Computed values

a single Si vacancy in the near-interface region of Si3N4 on (111)-oriented Si (4.6 Å into the Si from interface 1, Si coordination 4) was studied in TASK (remark: one site in one model; shallow levels aren't counted; a nearby site is lower; a lower state of another sort isn't counted), where its stable charge with the Fermi level at the VBM of Si equals 0.00 e and its stable charge with the Fermi level at the CBM of Si equals -1 e.

an interstitial Cl atom near the interface of a Si4O5N2 layer on Si(001) (0.1 Å into Si, measured from interface 2, 1 Si bonds (q = +1), 1 Si bonds (q = -1)) was studied in HISS (remark: one site in one model; shallow levels aren't counted; includes a wider rearrangement of the stack; the defect moves or rebonds away from this site), where its stable charge with the Fermi level at the VBM of Si equals 1 e and its stable charge with the Fermi level at the CBM of Si equals -1 e.

B on Si's site with added H near the SiO2/Si(001) interface, model 2 (in the silicon, 2.8 Å away from interface 1) was studied in DFT (r2SCAN) (remark: one site in one model; shallow levels aren't counted), where its stable charge with the Fermi level at the VBM of Si equals 0.00 e and its stable charge with the Fermi level at the CBM of Si equals -1 e.

an interstitial O atom near the interface of a HfSiO4 layer on Si(001) (0.8 Å into the amorphous HfSiO4 from interface 2, the lower (001) face of Si against HfSiO4, bonded to 2 Hf at charge 0, bonded to 1 Hf + 1 Si at charge -2) was studied in DFT (r2SCAN) (remark: one site in one model; shallow levels aren't counted; includes a wider rearrangement of the stack; the defect moves or rebonds away from this site; its depth differs with its charge), where its stable charge with the Fermi level at the VBM of Si equals 0.00 e and its stable charge with the Fermi level at the CBM of Si equals -2 e.

interstitial H near the interface of Hf0.5Zr0.5O2/SiO2 on Si(001) (0.7 Å into the amorphous SiO2 from interface 2, the first interface of SiO2 with Hf0.5Zr0.5O2, bonded to 1 O at charge +1, bonded to 1 Hf at charge -1) was studied in hybrid DFT (HSE06) (remark: one site in one model; shallow levels aren't counted; its depth differs with its charge), where its stable charge with the Fermi level at the VBM of Si equals 1 e and its stable charge with the Fermi level at the CBM of Si equals -1 e.